{"compound": "CH3CH2CH2(ads) → CH3CH2CH(ads) + H(ads) on Si-terminated NiSi2(111)", "method": "rev-vdW-DF2", "remark": "this method missed its lab check", "forward barrier E_a,fwd, referenced to the adsorbed reactant [eV]": 1.76}
{"compound": "adsorbed CH3O on the (10-11) surface of ruthenium", "system": "0.93 nm² of surface per periodic cell", "method": "rev-vdW-DF2", "remark": "the surface itself rearranges", "work function of the adsorbate-covered surface at 13.0 per nm² [eV]": 3.77, "average QTAIM (Bader) charge per adsorbate at 13.0 nm⁻² [e]": -0.46}
{"compound": "gas-phase dissociation MeNO2⁻ → NO2 + CH3⁻", "system": "parent molecule: nitromethane", "method": "ωB97M-V//ωB97X-D3(BJ)", "remark": "not checked against measurements", "dissociation energy at 0 K [eV]": 2.77}
{"compound": "clean (2 × 1) Si(001) surface", "system": "band of the scissor of GeH2 bonded to Ge and Si (mixed with the scissor of GeH2 bonded to Ge; one mode per cell) at the reacting site after the step Ge2H6(g) → Ge2H5* + H* (at neighbouring atoms of two dimers in one row (bare Si and bare Si)), cell covering 2.4 square nanometres", "method": "GGA-PBEsol", "remark": "the product may have lower forms", "harmonic vibrational frequency [1/cm]": 805}
{"compound": "amorphous InGaZnO4", "system": "Zn atom (neighbours O at 1.99, 2.01 and 2.01 Å; nearest metal Zn at 2.65 Å; 1.86 Å from the defect) with the most spin in its sphere at an O vacancy (charge +1; the missing O was bonded to 1 Ga and 3 Zn; nearest metals Zn at 1.8 Å, Zn at 1.9 Å, Zn at 2.6 Å, Ga at 3.0 Å and In at 3.4 Å)", "method": "HSE06 on r2SCAN geometries", "remark": "a learned potential made the glass; this form is never the stable one in HSE06", "spin-up minus spin-down s-electron count in the atomic PAW sphere [electrons]": 0.085, "spin-up minus spin-down p occupancy of the atom's PAW sphere [electrons]": 0.062, "l = 2 spin population in the atom's PAW augmentation sphere [electrons]": -0.003}
{"compound": "monoclinic (P21/c) HfO2 with Co on 3.12% of the cation sites and compensating vacancies on 1.56% of the O sites", "system": "stress-free, one quasi-random Hf31CoO63 cell", "method": "r2SCAN+rVV10", "remark": "not checked against measurements", "⟨ε_∞⟩": 4.57}
{"compound": "Ru on Ti's site in amorphous Ti35Al15N50", "system": "mean over sites", "method": "r2SCAN meta-GGA", "remark": "not checked against measurements; a learned potential made the glass", "substitutional energy with respect to bulk ruthenium and bulk titanium [eV]": 3.23}
{"compound": "W2CoB2", "space_group": "Immm", "method": "RPBE + Boltzmann transport", "remark": "the same calculation in r2SCAN missed its lab check", "phonon-limited electrical resistivity along a at 295 K [μΩ cm]": 19.3, "ρ_ph along the b axis at 295 K [μΩ cm]": 14.5, "ρ_c(295 K), phonon-limited [μΩ cm]": 26.3, "direction-averaged phonon-limited resistivity at 295 K [μΩ cm]": 18.9}
{"compound": "phosphosilicate glass with one P to eight Si (modelled as Si32P4O74)", "system": "reaction P=O + HF → P(F)-OH of one molecule with one P=O bond, at one 1.46 Å bond picked as typical, with the attacked P bonded to 4 O, and the double bond's O to 1 P", "method": "r2SCAN+rVV10", "remark": "barely checked against measurements; the glass is a bond-switching model; probably about 0.2 eV too low, to judge by coupled cluster on molecules", "barrier height ΔE‡ relative to the infinitely separated molecule and glass [eV]": 0.51, "E_act with respect to the molecule's most favorable state next to the bond [eV]": 1.15}
{"compound": "amorphous SiO2 with 4.1 OH per nm²", "system": "etch step (*O)Si(OH)3 + H3PO4(g) → *OH + Si(OH)3(OPO(OH)2)(g) (H3PO4 breaking the last Si-O back bond; once the site has reacted with 2 H2O), at the Si that starts bonded to O at 1.61, O at 1.61, O at 1.63 and O at 1.65 Å, whose 1.63 Å bond breaks, 1.45 nm² cell", "method": "HSE06-D3(BJ)//r2SCAN+rVV10 with a CCSD(T) cluster correction", "remark": "r2SCAN+rVV10 missed its lab check on barriers; a higher saddle may lie on the way; one patch of a glass that a learned potential made; one site of one small amorphous model; the surface is metastable, as it has a lower form", "E_a (from the adsorbed state) [eV]": 2.01, "relative TS energy (separated reactants = 0) [eV]": 0.46, "activation energy of the reverse reaction starting from the adsorbed products [eV]": 1.21, "ΔE_overall (maximum of later-state minus earlier-state energy, incl. desorption) [eV]": 2.02}
{"compound": "anatase (titanium dioxide)", "system": "ruthenium dopant on a titanium site (Ru_Ti)", "method": "r2SCAN meta-GGA", "remark": "the spin is unsure", "number of singly occupied orbitals in the -2 charge state": 0.0, "local magnetic moment on the Ru atom in charge state +3, within its PAW sphere [Bohr magnetons]": 0.67, "local magnetic moment on the Ru atom in charge state +2, within its PAW sphere [Bohr magnetons]": 1.37, "local magnetic moment on the Ru atom in charge state +1, within its PAW sphere [Bohr magnetons]": 2.04, "local magnetic moment on the Ru atom in charge state 0, within its PAW sphere [Bohr magnetons]": 1.54, "local magnetic moment on the Ru atom in charge state -1, within its PAW sphere [Bohr magnetons]": 0.86}
{"compound": "8-cation-layer free-standing (11-20) slab of hexagonal wurtzite GaN (P63mc)", "system": "adsorbate-free", "method": "r2SCAN+rVV10", "remark": "this method missed its lab check", "relative change in interlayer spacing from the bulk value for cation layers 1 and 2 (layer 1 at the surface, mean of the two faces) [%]": -16.1, "relative change in interlayer spacing from the bulk value for cation layers 2 and 3 (layer 1 at the surface, mean of the two faces) [%]": 4.1, "relative change in interlayer spacing from the bulk value for cation layers 3 and 4 (layer 1 at the surface, mean of the two faces) [%]": -1.4, "relative change in interlayer spacing from the bulk value for cation layers 4 and 5 (layer 1 at the surface, mean of the two faces) [%]": 0.8}